Simulation summary

1. hafnium zirconate (space group Pc), Al–C complex (Al_{Zr}–C_{O}), polar orthorhombic phase, Hf and Zr in alternate (001) planes, charge +3, at a 3-fold site of O, C1 symmetry, local vibrational mode: the 2nd highest of 3, an asymmetric O-C-O stretch: RPBE at r2SCAN's lattice (remark: its lab check passed, but had no case like this) wave number within the harmonic approximation 1240 cm-1
2. MFM capacitor of tetragonal (P4mm) PbZr0.5Ti0.5O3 (001) with its Rh-terminated RhAl(001) top and bottom electrodes shorted, 16 cation planes thick, ending in (Zr,Ti)O2 below and PbO above, ordered alloy, CsCl-type RhAl strained to fit the film, abrupt single-domain model, polarized toward the top interface: r2SCAN+rVV10 (remark: not checked against measurements; the electrode is strained by up to 5.2%) out-of-plane polarisation at the film centre normalised to the bulk value 97 %
3. HfSiO4 (space group I41/amd), Co on Hf's site, charge +1, spin 3, about C1 symmetry, nucleus: O with 1 Si at 1.63 Å, 1 Co at 1.97 Å and 1 Hf at 2.25 Å, 1.97 Å from the atom with the most spin: r2SCAN on HSE06 geometries (remark: a lower, rearranged state exists; the ground state is unsure) spin density integrated over the atom's Voronoi cell 0.151 electrons
4. A-type lanthanum(III) oxide, Sc atom occupying a La lattice site (Sc_{La}), charge +1, spin 1/2, about Cs symmetry, nucleus: O with 4 La at 2.38 to 2.46 Å, 3.0 Å from the atom with the most spin, mean of 2 alike: DD-PBE0 on HSE06 geometries ¹⁷O Fermi contact term -2.23 MHz, axial component of the ¹⁷O hyperfine tensor, (A∥ − A_iso)/2 -3.92 MHz, nuclear quadrupole coupling constant of ¹⁷O -0.72 MHz, spin density integrated over the atom's Voronoi cell 0.021 electrons
5. molybdenum monophosphide (space group P-6m2), free-standing (11-20) slab, 0.65 nm thick,, 4 layers of atoms, upper face decorated with ordered hydrogen adatoms (5.6 nm⁻²), J ∥ [0001], T = 300 K: r2SCAN meta-GGA (remark: not checked against measurements; magnetic here, unlike the bulk, perhaps spuriously; functionals differ widely on its moments) conductance per unit width in the ballistic limit (Fermi energy shifted by -0.2 eV) 4.69 G₀/nm, conductance per unit width in the ballistic limit (Fermi energy shifted by -0.1 eV) 4.50 G₀/nm, conductance per unit width in the ballistic limit (Fermi energy shifted by +0.1 eV) 4.48 G₀/nm, conductance per unit width in the ballistic limit (Fermi energy shifted by +0.2 eV) 5.57 G₀/nm
6. reaction Hf(NH3)CpCl* → Hf(HCl)(NH2)(Cp)* on Hf/N-terminated HfN(100): rev-vdW-DF2 (remark: this method missed its lab check; only an estimate, as no saddle converged; a reactant or product has no intact minimum) activation energy (Ea) relative to the adsorbed reactant state 1.89 eV
7. amorphous InGaZnO4 with 6.9 OH/nm², band of the Ga-O stretch of O bonded to Ga and W (mixed with the W-O stretch of O bonded to Ga and W; one mode per cell) at the reacting site after the step O-WF5* + H2O → O-WF4(OH)* + HF (earlier: WF6 binds at O-H and loses F as HF), supercell cross-section 1.2 nm²: DFT (PBEsol) (remark: such values missed their lab check in r2SCAN+rVV10; one small patch, and a learned potential made the glass; the product may have lower forms; less sure, as it couples to atoms that were held) wave number (harmonic) 449 cm-1
8. 3C-carborundum (space group F-43m), Si self-interstitial (Si_{i}), 3C polytype, charge +3, Td symmetry, atom: the defect's Si, with 4 C and 6 Si as neighbours: r2SCAN meta-GGA (remark: a nearby empty level may soften the modes too much) largest wavenumber from the one-atom partial Hessian (rest of the lattice frozen) 552 cm-1, ν̃_E (intermediate-stiffness axis, all other atoms fixed) 535 cm-1, Einstein wavenumber along the softest principal axis (all other atoms fixed) 498 cm-1
9. hydroxylated α-Al2O3(0001) with 15.3 bridging OH/nm², reaction O-H* + VOCl3 → O-VOCl2* + HCl (first ligand exchange), periodic surface cell, 1.37 nm²: r2SCAN+rVV10 (remark: the saddle covers only a later part of the step) ZPE correction to Ea (initial state of the path as reference) -0.06 eV, zero-point energy correction to the transition-state energy relative to the separated reactants -0.07 eV
10. gallium(III) arsenide, Ta interstitial defect (Ta_{i}), charge +2, spin 3/2, about Td symmetry, nucleus: Ta with 4 Ga at 2.67 to 2.68 Å and 6 As at 2.84 Å, part of the defect and with the most spin: HSE06 hybrid DFT (remark: transition-metal guests' couplings missed their lab check; the orbital term is left out, and may be large; the isotropic part lacks core polarization; in a test radical the isotropic part was over 25% off the all-electron value) ¹⁸¹Ta anisotropic hyperfine parameter b (A∥ = a + 2b) 0.00 MHz
11. O dangling bond (backed by one Si) with added H near the interface of SiO2 on Si(001) under 1.5% biaxial tension, depth in a-SiO2 = 5.4 Å, relative to interface 1: HSE06 hybrid DFT (remark: one site in one model; a lower structure may be missing; this method missed its lab check) passivation reaction energy referenced to molecular H2 (EF at Si mid-gap, negative = exothermic) -2.50 eV
12. GeS2 (amorphous), reaction Ge-S + HCl → Ge-Cl + H-S of one molecule with one Ge-S bond, one bond chosen as representative, 2.22 Å long, coordination 4 S at the attacked Ge and 2 Ge at the leaving S, angle at that S 106°: r2SCAN on r2SCAN+rVV10 geometries (remark: barely checked against measurements; a learned potential made the glass; probably about 0.2 eV too low, to judge by coupled cluster on molecules) energy of the transition state with respect to the separated reactants (free molecule and glass) 1.13 eV, Ea (from the molecule's lowest state next to the bond) 1.23 eV
13. amorphous indium gallium zinc oxide with an atomic ratio of In:Ga:Zn = 2:1:1, O atom (bonded to 2 Ga and 1 Zn; 2.83 Å from the defect) at interstitial H (charge +1; as a hydroxyl; nearest metals Zn at 2.5 Å, In at 2.5 Å, Ga at 2.7 Å, In at 2.7 Å and In at 2.9 Å): HSE06 on r2SCAN geometries (remark: such values missed their lab check; a learned potential made the glass; includes a lasting rearrangement of the glass) ¹⁷O C_Q -5.38 MHz
14. amorphous Cu50Ta50 with one Cu atom replaced by Be, unweighted average over sites: PBEsol on r2SCAN geometries (remark: not checked against measurements; a learned potential made the glass; only 2 sites gave a value) substitution energy with bulk Be and bulk Cu as reference states -0.14 eV
15. niobium trialuminide (space group I4/mmm), Zr diffusion via vacancies, replacing aluminum, with an aluminum-site vacancy as its partner: optB86b-vdW on r2SCAN geometries (remark: the same calculation in r2SCAN missed its lab check) activation energy of diffusion at a fixed vacancy concentration 1.13 eV
16. decomposition of MoO2Cl* to MoO2* + Cl* over silicon-terminated Mo3Si(110) with preadsorbed oxygen (8.9 atoms/nm²), cell cross-section 1.35 nm^2: optB88-vdW//rev-vdW-DF2 (remark: the same calculation in rev-vdW-DF2 missed its lab check on clean surfaces' barriers; the surface itself rearranges; the layer rearranges into a higher form than its reference, and a lower one may exist; the layer has a lower arrangement that the search missed) activation energy (Ea) relative to the adsorbed reactant state 0.98 eV
17. a 3-atom Bi cluster on θ-TaN(0001), with a full layer of NH in the places of the next N, lowest heaped or upright form: DFT (PBEsol) (remark: an idealized termination) shortest intracluster Bi–Bi distance 2.88 Å, closest contact with a surface H atom 2.85 Å, net Bader charge of the cluster -0.13 e, cluster net spin magnetic moment from Hirshfeld analysis 1.0 Bohr magnetons, cluster adhesion energy referenced to the unrelaxed gas-phase cluster in its supported shape (positive means bound) 0.35 eV
18. indium gallium oxide (amorphous, 1 In per 2 Ga), O atom (bonded to 3 Ga; 3.32 Å from the defect) at interstitial H (charge +1; as a hydroxyl; nearest metals Ga at 2.5 Å, Ga at 2.6 Å, Ga at 2.8 Å, Ga at 2.9 Å and In at 3.1 Å): r2SCAN meta-GGA (remark: not checked against measurements; a learned potential made the glass; includes a lasting rearrangement of the glass; without the cell's charged background, about 0.2 eV higher per unit of positive charge; with the core hole its sign may differ) initial-state contribution to the O 1s binding energy shift from the average over O atoms in the defect-free film 0.03 eV, O 1s BE shift (initial state only, same atom, defective minus pristine) 0.30 eV
19. single Sn adatom at a densely packed step edge of Ag(100): r2SCAN+rVV10 minimum Ag distance at the step's foot 2.81 Å, Bader partial charge at the base of the step 0.26 e, Hirshfeld local magnetic moment magnitude at the bottom of the step 0.00 Bohr magnetons
20. breaking of the Si-O bond in a cluster model of SiO2, SiF3-OSi(OH)3, on reaction with HF2⁻ in the aqueous phase, 4 extra explicit H2O, [etchant] = 1 M, associative pathway: r2SCAN-D4/SMD//B3LYP-D4 (remark: this method missed its lab check; the change with temperature is unreliable) per-bond log10 TST rate (rate in s⁻¹) for 1 M etchant at T = 80 °C 9.5
21. CoSi2, open step along [11-2] on the (111) surface, fluorite structure, unreconstructed, terrace ending in a whole Si-Co-Si layer, one layer high, from the vicinal (597) surface with terraces 13.2 Å wide, second lowest-energy edge termination in PBEsol at midway chemical potentials, whose least coordinated atom is Si with 5 neighbours, stoichiometric: r2SCAN+rVV10 on rescaled PBEsol geometries (remark: this method missed its lab check) ledge formation energy per edge repeat unit 1812 meV, formation energy per unit length of step edge 278.8 meV/Å
22. gas-phase reaction Ni(CH2CHCH2)Cp + SiCl(CH3)3 → NiCpCl + Si(CH2CHCH2)(CH3)3: PBE0-D3(BJ)//ωB97X-D3(BJ) (remark: not checked against measurements; DFT didn't confirm the whole path; part of the path wasn't followed, so the barrier may be higher) enthalpy change from the separated reactants to the singlet activated complex at 298 K 144.1 kJ mol⁻¹
23. 16-formula-unit rock-salt MgO supercell with 1 Ge_Mg and 1 V_Mg, zero-stress geometry in I4/mmm, lowest-energy atomic arrangement found, axes chosen so that apc ≤ bpc ≤ cpc: DFT-LDA (remark: the same calculation in PBEsol on the r2SCAN+rVV10 structure missed its lab check) clamped-ion permittivity ε∞,a 3.18, ε∞ (E ∥ b) 3.18, c-axis electronic dielectric constant 3.15
24. gas-phase dissociation Mg(OH)(acac) → Mg(OH) + acac, acac: acetylacetonato: r2SCAN-D4//ωB97X-D3(BJ) (remark: not checked against measurements) bond dissociation energy at 0 K 5.04 eV